Calculated properties

When a Si dangling bond (backed by three Si, a centre of the Pb family) near the interface of SiO2 on Si(001) (0.9 Å into the Si from interface 1, total charge 0, reaction: Si• + H2 → Si-H + H) is calculated with HISS (remark: one path at one site in one model; the released atom ends up bonded, not free; the products have a lower arrangement; the same calculation in HSE06 missed its lab check), the final-state energy relative to the isolated neutral dangling bond and gas-phase H2 is 0.21 eV.